We ran HSE06+D3(BJ) on Ti<sub>3</sub>S<sub>3</sub>Se<sub>2</sub>Te (space group P3m1) (in the unit cell of Mo<sub>3</sub>S<sub>3</sub>Se<sub>2</sub>Te) and found that its near-Fermi-level density of states (DOS, window half-width ≈ 0.2 eV) is 0.270 states/eV per atom. We ran DFT (LDA) on ZrRuCoAl (space group F-43m) (on the lattice of ZrRuCoGa) and found that its near-Fermi-level density of states (DOS, window half-width ≈ 0.2 eV) is 0.166 states/eV per atom, its ⟨v<sub>F</sub>⟩ is 3.611 10⁵ m/s and its largest local spin magnetic moment μ<sub>spin</sub> is 0.000 μB. We ran DFT-r2SCAN on MoRu2Ni (space group P4/mmm) and found that its near-Fermi-level density of states (DOS, window half-width ≈ 0.2 eV) is 0.619 states/eV per atom and its ⟨v<sub>F</sub>⟩ is 4.819 10⁵ m/s. When YLi<sub>2</sub>Sn<sub>2</sub> (space group P4/nmm) is calculated with DFT-r2SCAN (remark: doubtful: it relaxed to a cell whose proportions differ from the given one's by over 8%), the near-Fermi-level density of states (DOS, window half-width ≈ 0.2 eV) is 0.380 states/eV per atom. When SrFe<sub>2</sub>HfO<sub>6</sub> (space group P-6m2) is calculated with DFT (LDA), the near-Fermi-level density of states (DOS, window half-width ≈ 0.2 eV) is 0.754 states/eV per atom, the spin polarisation near the Fermi level is -86.11 % and the largest local spin magnetic moment μ<sub>spin</sub> is 3.990 μB. When Cu<sub>2</sub>Ni<sub>3</sub>Sn<sub>2</sub> (space group Cm) ([100]–[010] shear strain: +3%) is calculated with DFT-PBEsol, the near-Fermi-level density of states (DOS, window half-width ≈ 0.2 eV) is 0.635 states/eV per atom, the E<sub>strain</sub> is 1.007 meV/atom and the tangential stress is 0.734 GPa. We ran DFT-r2SCAN on ordered W<sub>1.5</sub>Mo<sub>1.5</sub>Pt (space group P-4m2) and found that its near-Fermi-level density of states (DOS, window half-width ≈ 0.2 eV) is 0.752 states/eV per atom.